crystal; space group; system; theory; remark; ionisation energy [eV]
Y2CI2; R-3m; sheet, 1 layer; rSCAN; -; 5.36
hexagonal NaGeSb; P6_3mc; (10-10) facet, t_film = 3.5 Å; MS-PBEl; -; 4.61
trigonal LiLuSTe; P3m1; (11-20) facet, t_film = 6.1 Å; TASK; -; 5.12
orthorhombic Cd2ZnSe3; Cmc2_1; (110) facet, t_film = 4.1 Å; HSE06 hybrid DFT; -; 6.53
hexagonal YbAgBi; P6_3mc; (11-20) facet, t_film = 9.6 Å; EV93; 4f levels left out; 3.29
orthorhombic PbSn2Te3; Immm; (010) facet, t_film = 15.9 Å; SCAN+rVV10; -; 4.32
SrSbS2I; P21/m; (110) surface, 4.2 Å film; HISS; -; 6.75
CsScMnBr6; P312; (11-20) surface, 3.4 Å film; r2SCAN meta-GGA; -; 6.07
rhombohedral scandium(III) sulfide; R-3c; (10-10) facet, t_film = 3.7 Å; EV93; -; 6.12
orthorhombic dibarium silicide; Pnma; (001) facet, t_film = 5.0 Å; HSE06 hybrid DFT; -; 1.82
orthorhombic Cd2HgS2Se; Cmc2_1; (100) facet, t_film = 18.9 Å; HSE06 hybrid DFT; -; 6.21
tetragonal Na2PdH4; I4/mmm; (101) facet, t_film = 12.3 Å; HISS; -; 6.31
monoclinic Pd2SeS3; Pc; nanosheet, N = 2 layers; EV93; -; 4.60
Pb2CdI6; P-31m; sheet, 2 layers; r2SCAN+D3(BJ); -; 6.51
NaCuBrI; P3m1; (11-20) surface, 6.5 Å film; r2SCAN meta-GGA; -; 5.51
trigonal Ca2SnTe3; P-3m1; (11-20) facet, t_film = 11.1 Å; LAK; -; 4.14